DFT results

Crystal  Space group  Method  Cohesive energy of the solid [eV/atom]
Sr2SbBr  No. 166  AFQMC  3.565
CaSrI4  No. 10  AFQMC  3.461
CdMgSSe  No. 160  AFQMC  3.251
Si2S3O  No. 5  AFQMC  4.817
MgB2SiN4  No. 121  AFQMC  5.611
CaBaTe2  No. 160  AFQMC  4.037
TlMgF3 fluoroperovskite  -  AFQMC  4.338
antiperovskite Mg3NBi  -  AFQMC  3.102
Ca3As2  No. 164  AFQMC  3.505
BAl2N3  Imm2  AFQMC  5.901
InSrGeH  No. 156  AFQMC  3.102
delafossite InAgO2  No. 166  AFQMC  3.997